formula & symmetry & method & K$_{0}$ [GPa] \\
\hline
Ti3Ga5 & Pmmm & DFT-PBEsol & 118 \\
rhombohedral Ag$_{2}$SrGeCl$_{6}$ & No. 146 & DFT-PBEsol & 36 \\
Sb4Te4SeS & P2/m & rVV10 & 36 \\
HfZrNbN2 & R3m & PET-OMAD-S (machine-learned potential) & 212 \\
tetragonal ZrAgGe$_{2}$ & No. 129 & SevenNet-l3i5 (machine-learned potential) & 112 \\
monoclinic Cs$_{3}$Ag$_{2}$AuCl$_{6}$ & No. 12 & DFT-HSE06 & 8 \\
trigonal Hf$_{2}$Ti$_{2}$P & No. 164 & HSEsol & 123 \\
L12 Cu$_{3}$Ag & No. 221 & DFT-HSE06 & 115 \\